DFT results

[DFT-r2SCAN] amorphous InGaZnO4 (cooled at 270 K/ps), O atom (bonded to 1 In, 1 Ga and 2 Zn; 3.36 Å from the defect) (the higher in coupling of 2 such) at an O vacancy (charge 0; the missing O was bonded to 2 In and 1 Zn; nearest metals Zn at 1.7 Å, In at 1.9 Å, In at 2.4 Å, Zn at 2.9 Å and Zn at 3.1 Å) (remark: such values missed their lab check; a learned potential made the glass): quadrupole coupling C_Q of ¹⁷O = 5.13 MHz, field-gradient asymmetry η = 0.28